CaSn(BO3)2 (R-3) / DFT-r2SCAN / gap slope with pressure: 60.3 meV/GPa / computed gap slope with log volume: -7.35 eV / computed least direct gap slope with log volume: -6.90 eV / hydrostatic bulk modulus: 122 GPa
monoclinic K3PmY2S6 (C2/m, monoclinic) / DFT-HSE06 (remark: 4f levels left out) / computed least direct gap: 3.61 eV
tetragonal V2Ru (I4/mmm, tetragonal) / DFT-r2SCAN / absorption of a small sphere in water (400 to 700 nm): 7.0 μm²/μm³ / absorption of a small sphere in water (700 to 1350 nm): 4.1 μm²/μm³
tetragonal Pd3Hg (I4/mmm, tetragonal) / DFT-r2SCAN / states at the Fermi level: 0.56 per eV per atom